First-principles data

According to RPBE//rev-vdW-DF2, loss of H from N(CH3)2* giving CH3NCH2* + H* on Si-terminated MnP-type RhSi(011), axes b < a < c, pre-dosed with 12.6 Si per nm² (A = 1.58 nm²) (remark: not checked against measurements; the surface itself rearranges; the search may have missed a lower arrangement of the layer) has a ΔE_r (each adsorbed species calculated separately) of 0.01 eV. At the r2SCAN on HSE06 geometries level, carbon replacing aluminum next to magnesium replacing aluminum in α-alumina [R-3c] (q = +3, S = 3/2, approximately C1 symmetry) (remark: the ground state is unsure) shows a spin population summed over all Al atoms of -0.06 electrons, a spin population summed over all C atoms of 0.01 electrons, a spin population summed over all Mg atoms of 0.00 electrons and a spin population summed over all O atoms of 3.05 electrons. According to r2SCAN meta-GGA, an additional N atom in a-Ir45Ta55 (in one cell, at the highest saddle of the easiest endless path, with nearby atoms Ta 1.98, Ir 2.05, Ta 2.12, Ta 2.37 Å away) (remark: a learned potential made the glass) has a lowest of three N normal-mode frequencies (imaginary), host fixed of 206 cm^-1, a N local vibrational mode (LVM) frequency (middle of three, fixed host) of 336 cm^-1 and a vibrational frequency ν_max of N (highest of 3 modes, fixed host) of 694 cm^-1. According to PW6B95-D3(BJ)//ωB97X-D3(BJ), the gas-phase abstraction Co(EtCp)2 + H → Co(cyclo[C(CH2CH2)CHCHCHCH])(EtCp) + H2 (remark: the same calculation in ωB97M-V missed its lab check on transition metals' reaction enthalpies; a species has a lower, rearranged form) has a H(products) − H(reactants) at 298 K of -12.1 kJ/mol.